DFT results

At the r²SCAN level, the neutral Se self-interstitial (Se$_{i}$) in Zr$_5$Sb$_3$Se [P6$_3$/mcm] (36-atom cell) shows a largest shift of a host atom of 0.509 Å.
At the PBEsol level, a neutral H interstitial in RbCuCl3 [C2/c] (40-atom cell) shows a largest shift of a host atom of 0.654 Å.
At the HSE06 level, the neutral Ge self-interstitial (Ge$_{i}$) in ZrGe$_2$Si$_3$N$_8$ [Cc] (28-atom cell) shows a largest shift of a host atom of 0.347 Å.
At the r²SCAN level, a neutral Cu interstitial defect (Cu$_{i}$) in Ag$_2$AuGaF$_6$ [C2/m] (30-atom cell) shows a largest shift of a host atom of 0.724 Å.